{"compound": "monoclinic La3IrC4", "space_group": "C2/m, No. 12", "method": "r2SCAN meta-GGA", "elastic shear modulus [GPa]": 33.6, "elastic modulus (E) [GPa]": 90.7, "Poisson's ratio": 0.35, "density [g/cm³]": 7.56, "hydrostatic bulk modulus [GPa]": 97.6, "universal elastic anisotropy index": 5.4}
{"compound": "tetragonal Sc2MgGeC", "space_group": "P4/mmm, No. 123", "method": "r2SCAN meta-GGA", "elastic shear modulus [GPa]": 90.3, "elastic modulus (E) [GPa]": 210, "Poisson's ratio": 0.16, "density [g/cm³]": 3.90, "hydrostatic bulk modulus [GPa]": 103, "universal elastic anisotropy index": 0.05}
{"compound": "ErNiGe2", "space_group": "Cmcm", "method": "r2SCAN meta-GGA", "elastic shear modulus [GPa]": 41.8, "elastic modulus (E) [GPa]": 112, "Poisson's ratio": 0.34, "density [g/cm³]": 8.96, "hydrostatic bulk modulus [GPa]": 112, "universal elastic anisotropy index": 0.71}
{"compound": "orthorhombic Sr5Nb5O17", "space_group": "Pnnm, No. 58", "method": "r2SCAN meta-GGA", "elastic shear modulus [GPa]": 66.1, "elastic modulus (E) [GPa]": 167, "Poisson's ratio": 0.26, "density [g/cm³]": 5.26, "hydrostatic bulk modulus [GPa]": 107, "universal elastic anisotropy index": 0.88}
{"compound": "tetragonal MnCu4", "space_group": "I4/m, No. 87", "method": "r2SCAN meta-GGA", "elastic shear modulus [GPa]": 58.3, "elastic modulus (E) [GPa]": 154, "Poisson's ratio": 0.32, "density [g/cm³]": 8.53, "hydrostatic bulk modulus [GPa]": 143, "universal elastic anisotropy index": 2.1}
{"compound": "D019 Co3Pt", "space_group": "P63/mmc", "method": "r2SCAN meta-GGA", "elastic shear modulus [GPa]": 96.8, "elastic modulus (E) [GPa]": 255, "Poisson's ratio": 0.32, "density [g/cm³]": 12.9, "hydrostatic bulk modulus [GPa]": 229, "universal elastic anisotropy index": 0.16}
{"compound": "tetragonal Ba2SrAg3", "space_group": "P4/mmm, No. 123", "method": "r2SCAN meta-GGA", "elastic shear modulus [GPa]": 12.7, "elastic modulus (E) [GPa]": 33.0, "Poisson's ratio": 0.30, "density [g/cm³]": 5.84, "hydrostatic bulk modulus [GPa]": 27.2, "universal elastic anisotropy index": 0.00}
{"compound": "CrGa", "space_group": "R-3m", "method": "r2SCAN meta-GGA", "elastic shear modulus [GPa]": 58.4, "elastic modulus (E) [GPa]": 144, "Poisson's ratio": 0.23, "density [g/cm³]": 6.78, "hydrostatic bulk modulus [GPa]": 89.1, "universal elastic anisotropy index": 0.18}